First-principles data

Ga2InAl5Sb2As6 (space group Pm, No. 6) (+1% strain applied along the [010] axis) was studied in DFT (PBEsol), where its hole mass (harmonic mean over directions) equals 0.297 m_e, its energy relative to the unstrained cell equals 0.673 meV/atom and its uniaxial stress, positive in tension equals 0.906 GPa.

Within PET-OMat-S (machine-learned potential), Zn2SnCuO4 (space group C2/m, No. 12) (+0.75% (001) biaxial strain) is found to have a volume of 13.5 Å³ per atom.

Within DFT-LDA, a sheet of lead diiodide (PbI2) is found to have an electron affinity of 3.95 eV.

TiNbRu2 (space group Fm-3m) was studied in SevenNet-0 (machine-learned potential), where its volume equals 15.4 Å³ per atom.

Within PBE+D3(BJ), AlB3N3P (space group Cm) (-1% uniaxial strain along [001]) is found to have a density of states within about 0.4 eV of the Fermi level of 0.112 states/eV per atom.

Pd3PtGe4 (space group Pm, No. 6) (-1% (001) biaxial strain) was studied in DFT (PBE), where its volume equals 16.8 Å³ per atom.

In the lab, Mn3Ga (cubic D0_3, Fm-3m) shows a saturation moment per atom of 0.133 μB (film, 300 K, on V-buffered MgO, possible atomic disorder). cubic Mn3Ga (space group Fm-3m) was studied in DFT (PBE) (remark: not the ground state), where its net moment equals 0.85 μB per atom.

Within PET-OMat-S (machine-learned potential), Li2SmNd (space group Fm-3m) is found to have a volume of 27.6 Å³ per atom.